Task: estimate the HISS result for N on O's site in amorphous In-Zn oxide (In:Zn = 1:1) (at an O site originally bonded to Zn at 1.97 Å, In at 2.17 Å, In at 2.17 Å, In at 2.22 Å) (remark: a learned potential made the glass; not checked against measurements, and a related check on crystals missed; a single hole may be bound too weakly; one site in one model).
Answer: (0/+) donor level below the conduction band 0.73 eV, (-/0) acceptor level below the conduction band 1.02 eV, (0/+) donor level above the valence band 2.03 eV and (-/0) acceptor level above the valence band 1.73 eV

Task: estimate the HSE06 (relaxed in HSE06) result for interstitial O in amorphous Ga-Zn oxide (Ga:Zn = 2:1) (at a site where it rests at charge 0 as a peroxide ion, with O bonded to Ga at 1.92 Å, Zn at 1.96 Å, and O bonded to Ga at 1.87 Å) (remark: a learned potential made the glass; not checked against measurements, and a related check on crystals missed; the RPA puts such levels lower in energy; one site in one model).
Answer: (2-/0) transition level below the conduction band 1.86 eV

Q: What does HSE06 give for interstitial O in amorphous In-Ga-Zn oxide (In:Ga:Zn = 1:1:2) (at a site where it rests at charge 0 as a peroxide ion, with O bonded to Zn at 2.01 Å, In at 2.17 Å, and O bonded to Zn at 1.97 Å, In at 2.29 Å) (remark: a learned potential made the glass; not checked against measurements, and a related check on crystals missed; the RPA puts such levels lower in energy; one site in one model; includes a lasting rearrangement of the glass)?
A: The (2-/0) transition level below the conduction band is 0.92 eV.

Task: estimate the DD-PBE0 result for the N_O defect in amorphous InGaZnO4 with a low mass density of 5.53 g cm⁻³ (O site coordinated by one Zn (1.82 Å), one Ga (1.90 Å) and two In (2.21, 2.49 Å) in the pristine host) (remark: a learned potential made the glass; not checked against measurements, and a related check on crystals missed; a single hole may be bound too weakly; one site in one model).
Answer: (0/+) donor level below the conduction band 2.38 eV, (-/0) acceptor level below the conduction band 1.63 eV, (0/+) donor level above the valence band 1.13 eV and (-/0) acceptor level above the valence band 1.88 eV